DFT results

At the PBE level, a sheet of TaWSe4 shows an a-axis length of 3.403 Å, a b lattice parameter of 5.903 Å and a thickness excluding van der Waals radii of 3.385 Å. At the PBEsol+D3 level, Zn4MgS5(100) surface in I-4, No. 82 (12.8 Å slab) shows a calculated lowest direct band-gap energy E_dir of 1.708 eV. At the PBE+D3(BJ) level, a 2D sheet of BiSbTe3 in R3m, No. 160 (3-layer-thick film) shows an orientationally averaged effective hole mass (harmonic average) of 0.377 m0. According to optB88-vdW, FeMnV2 in P4/mmm, No. 123 (remark: doubtful: it includes the strain energy of another functional's geometry) has a formation energy from the elements of -0.2 eV/atom.